Calculated properties

Within r2SCAN, CaAl12 (I4/mmm) is found to have a calculated density of 2.64 g/cm³, an E$_{hull}$ (compound itself excluded from the hull) of 39 meV per atom, an E$_{coh}$ per atom of 3.53 eV/atom and an electronic density of states at the Fermi level N(E$_{F}$) of 0.39 per eV per atom. Within r2SCAN, tetragonal BeCu$_{2}$Cl$_{4}$ (I$\bar{4}$2m, No. 121) is found to have a calculated density of 3.29 g/cm³, an E$_{hull}$ (compound itself excluded from the hull) of 28 meV per atom and an E$_{coh}$ per atom of 3.41 eV/atom. hexagonal Mn$_{6}$ZrSi$_{6}$ (P6/mmm, No. 191) was studied in r2SCAN, where its calculated density equals 5.80 g/cm³, its E$_{hull}$ (compound itself excluded from the hull) equals 3 meV per atom, its E$_{coh}$ per atom equals 4.52 eV/atom and its electronic density of states at the Fermi level N(E$_{F}$) equals 0.23 per eV per atom. Within r2SCAN+rVV10, cubic TaBaO$_{3}$ (Pm$\bar{3}$m, No. 221) is found to have a calculated density of 8.95 g/cm³, an E$_{hull}$ (compound itself excluded from the hull) of 30 meV per atom, an E$_{coh}$ per atom of 7.04 eV/atom and an electronic density of states at the Fermi level N(E$_{F}$) of 0.23 per eV per atom. NbSe5 (Cmcm) was studied in r2SCAN+rVV10, where its calculated density equals 5.41 g/cm³, its E$_{hull}$ (compound itself excluded from the hull) equals 61 meV per atom, its E$_{coh}$ per atom equals 3.86 eV/atom and its electronic density of states at the Fermi level N(E$_{F}$) equals 0.24 per eV per atom. cubic CuBaSi (P2$_{1}$3, No. 198) was studied in r2SCAN, where its calculated density equals 5.25 g/cm³, its E$_{hull}$ (compound itself excluded from the hull) equals 22 meV per atom, its E$_{coh}$ per atom equals 3.88 eV/atom and its electronic density of states at the Fermi level N(E$_{F}$) equals 0.45 per eV per atom. tetragonal Cu$_{8}$Mg (I4/mmm, No. 139) was studied in r2SCAN, where its calculated density equals 8.16 g/cm³, its E$_{hull}$ (compound itself excluded from the hull) equals 32 meV per atom, its E$_{coh}$ per atom equals 3.66 eV/atom and its electronic density of states at the Fermi level N(E$_{F}$) equals 0.28 per eV per atom. orthorhombic GaBi$_{3}$O$_{6}$ (Cmc2$_{1}$, No. 36) was studied in r2SCAN+rVV10, where its calculated density equals 8.65 g/cm³ and its E$_{coh}$ per atom equals 4.26 eV/atom. Within r2SCAN, orthorhombic Mg$_{6}$YCa (Amm2, No. 38) is found to have a calculated density of 2.20 g/cm³, an E$_{hull}$ (compound itself excluded from the hull) of 38 meV per atom, an E$_{coh}$ per atom of 2.12 eV/atom and an electronic density of states at the Fermi level N(E$_{F}$) of 0.65 per eV per atom. Within r2SCAN, orthorhombic MnMoAs$_{2}$ (Pmn2$_{1}$, No. 31) is found to have a calculated density of 7.75 g/cm³, an E$_{hull}$ (compound itself excluded from the hull) of 34 meV per atom, an E$_{coh}$ per atom of 3.99 eV/atom and an electronic density of states at the Fermi level N(E$_{F}$) of 0.25 per eV per atom. triclinic Ti$_{16}$Ge$_{2}$Si$_{14}$B (P1, No. 1) (NSP calculation) was studied in r2SCAN, where its calculated density equals 4.52 g/cm³, its E$_{coh}$ per atom equals 5.38 eV/atom and its electronic density of states at the Fermi level N(E$_{F}$) equals 0.311 per eV per atom. hexagonal CrKO$_{2}$ (P6$_{3}$/mmc, No. 194) was studied in r2SCAN+U, where its calculated density equals 4.27 g/cm³ and its E$_{hull}$ (compound itself excluded from the hull) equals -68 meV per atom.